Ruthenium at the iridium position (site 3 of 4) in V2IrCoGe2 (Pm) (on 1 of 8 sublattice sites) was studied in r²SCAN+rVV10, where its substitution energy equals 1.27 eV.

ScPt2In(110) surface (P4/mmm) (17.0-Å-thick slab) was studied in SCAN+rVV10, where its density of states within about 0.2 eV of the Fermi level equals 0.371 states/eV per atom.

The (010) surface of CoCu5Al4 (C2/m) (5.9 Å film) was studied in PBEsol (remark: doubtful), where its spin polarisation near the Fermi level equals -10.12 %.

A neutral Ge vacancy (next to 5 Ge, 4 Ti and 1 V) in Ti2VGe6 (C222) (36-atom cell) was studied in r2SCAN, where its mean outward shift of the defect site's first shell of neighbours equals -0.026 Å and its largest shift of a host atom equals 0.279 Å.

The (010) surface of Y2CuTe (Cmcm) (11.2 Å film) was studied in r2SCAN, where its density of states within about 0.2 eV of the Fermi level equals 0.611 states/eV per atom.

Within PET-OMat-S (machine-learned potential), CaLa2Ag5Au (Amm2) is found to have a volume of 24.8 Å³ per atom.

Within r2SCAN, the (110) surface of RhNiZn2 (Fm-3m) (6.2 Å film) is found to have a work function of 4.73 eV.

A neutral Ga-on-Se antisite (site 2 of 4) in In3GaSe2S2 (P3m1) (48-atom cell, from the pure elements) was studied in PET-OMat-S (machine-learned potential) (remark: doubtful: it includes the strain energy of another functional's geometry), where its formation energy equals 2.15 eV.